Calculated properties

AgNb(PO4)2 in C2/m by r²SCAN (remark: elastically unstable) → density ρ 3.59 g/cm^3
Mg2NiCr3S8 in R-3m by r²SCAN → density ρ 3.34 g/cm^3
HgAs2 in I4122 by r2SCAN+rVV10 → density ρ 7.66 g/cm^3
Zn2Au4Mg in I4/mmm by r²SCAN → density ρ 12.7 g/cm^3
Pt6TaMg5 in Cmmm by r²SCAN → density ρ 12.8 g/cm^3
Rh3Gd5 in P63/mcm by r²SCAN → density ρ 9.54 g/cm^3
In3Pt4Sr2Ge in P-4m2 by r²SCAN → density ρ 10.1 g/cm^3
Ga5InMg4 in P4/mmm by r²SCAN → density ρ 4.84 g/cm^3
BiSr2F8 in Immm by r²SCAN → density ρ 5.81 g/cm^3
InNbTe2 in P-6m2 by r2SCAN+rVV10 → density ρ 6.74 g/cm^3
Pb7Br2F12 in P-6 by r²SCAN → density ρ 8.21 g/cm^3
P2TeS8 in C2/m by r2SCAN+rVV10 → density ρ 2.56 g/cm^3
C5H4NI in Fdd2 by r2SCAN+rVV10 → density ρ 2.43 g/cm^3
Al9Ga2Ag in P4/mmm by r²SCAN (remark: elastically unstable) → density ρ 4.05 g/cm^3
C5H9N2O8Y in C2221 by r2SCAN+rVV10 → density ρ 2.04 g/cm^3
Ba2Mg4GaGe3 in P-4m2 by r²SCAN → density ρ 4.38 g/cm^3
NbTi5C4 in C2/m by r²SCAN → density ρ 5.13 g/cm^3
YbGa4Ge2 in I4cm by r²SCAN → density ρ 7.18 g/cm^3
Cu2O5As in Pnnm by r²SCAN → density ρ 4.59 g/cm^3
Fe11Si in Cmmm by r²SCAN → density ρ 7.68 g/cm^3
PtFeSr2O6 in P21/c by r2SCAN+U → density ρ 7.10 g/cm^3
Pt4SrB in P6/mmm by r²SCAN → density ρ 14.6 g/cm^3
C20H13ClS in P-1 by r2SCAN+rVV10 → density ρ 1.45 g/cm^3
NiV2O6·4H2O in C2/c by r2SCAN+U (remark: elastically unstable) → density ρ 2.67 g/cm^3